Computed values

1. the reaction SiH(CH3)3* → Si(CH3)3* + H* on Ir(111) precovered with 7.8 Si per nm², 1.03 nm² cell: RPBE//rev-vdW-DF2 (remark: the clean surface's value is doubtful) transition-state energy relative to that on the clean surface, both referenced to the gas phase 0.14 eV